Simulation summary

[rVV10+SOC] FeNiPt8 (P2/m) (remark: doubtful: it includes the strain energy of another functional's geometry): energy of mixing from FePt4 and NiPt4 in the R-3m structure = -12.38 meV/atom